DFT results

GGA-PBEsol predicts that Ga8Se (No. 139) has a formation energy from the elements of 0.0 eV per atom.
r2SCAN+rVV10 predicts that Ta3S4 (No. 176) has a formation energy from the elements of -1.2 eV per atom.